Calculated properties

At the PBEsol level, a (110)-oriented Ta2SnO6 surface (#12) (10.6 Å thick) shows an ionization potential of 7.11 eV.

At the HSE06 level, a (11-20)-oriented ordered In0.8Al0.2P0.8Sb0.2 surface (#8) (6.3 Å thick) shows an ionization potential of 5.43 eV.

At the vdW-DF-cx level, N substituting for S (next to 2 Mo and 1 W) in a sheet of WMoS2Se2 (1 in 12) (remark: doubtful) shows an ionization potential of 5.06 eV.

At the optB86b-vdW level, a slab model of the (110) surface of TiNiGe (thickness t ≈ 8 Å (ordered-cell indices), Si substitution at the outermost Ge sites) shows an ionization potential of 4.19 eV.

At the WC level, a (001)-oriented thallous triiodide surface (#62) (19.1 Å thick) shows an ionization potential of 5.92 eV.

According to HISS, a (10-10)-oriented gallium(III) fluoride surface (#167) (5.8 Å thick) has an ionization potential of 12.50 eV.

At the r2SCAN+D3(BJ) level, the (100) surface of Sr2HgAsSb (Cmc21) (4.6 Å film) shows an ionization potential of 3.47 eV.

At the PBEsol level, a (100)-oriented BeZn4Se3Te2 surface (#44) (4.0 Å thick) shows an ionization potential of 5.34 eV.